{"compound": "isolated slab with 10 metal-atom layers built from bulk P21/c Hf0.5Zr0.5O2 in the (-111) orientation", "system": "bare, with alternating planes of hafnium and zirconium", "method": "one-shot HSE06 on r2SCAN+rVV10 orbitals and geometries", "remark": "this method missed its lab check; the k-mesh can miss a band edge", "bulk-referenced ionization potential on the side with the higher vacuum level [eV]": 7.98, "bulk-referenced IP of the surface with the lower vacuum energy [eV]": 7.93}
{"compound": "antipolar Pbca HfO2 (100) slab in vacuum (7 cation layers)", "system": "pristine surface, indexed using lattice parameters 10.0, 5.2 and 5.0 Å", "method": "one-shot HSE06 on r2SCAN+rVV10 orbitals and geometries", "remark": "not checked against measurements; the k-mesh can miss a band edge", "ionisation energy on the higher-vacuum-level side [eV]": 8.19, "IP (surface with the lower vacuum level) [eV]": 7.97, "electron affinity Eea of the termination with the higher vacuum energy [eV]": 2.69, "EEA on the low-vacuum-level side of the slab [eV]": 2.47, "computed energy band gap (counting any surface states) [eV]": 5.5}
{"compound": "slab model of the orthorhombic Pca21 ZrO2 (001) surface (free-standing, 6 cation layers)", "system": "polar axis along c, 1 H2O adsorbed on each surface and 1 H⁺ transferred from the positive to the negative surface per 27 Å² cell", "method": "r2SCAN+rVV10", "remark": "not checked against measurements; sensitive to the arrangement of H; the k-mesh can miss a band edge", "surface ionization energy at the positive end of the polarization [eV]": 6.82, "ionization potential (IP) of the negative polar face [eV]": 5.85, "electron affinity E_vac − EC on the side with positive bound polarization charge [eV]": 2.79, "EA of the negatively polarized surface [eV]": 1.82, "computed energy band gap (counting any surface states) [eV]": 4.0}
{"compound": "isolated slab of 4 cation layers cleaved from bulk brookite TiO2 parallel to (001)", "system": "pristine surface, indexed using lattice parameters 9.2, 5.4 and 5.1 Å", "method": "one-shot HSE06 on r2SCAN+rVV10 orbitals and geometries", "remark": "this method missed its lab check; the k-mesh can miss a band edge", "ionisation energy from the bulk band edge (mean of both faces) [eV]": 8.12}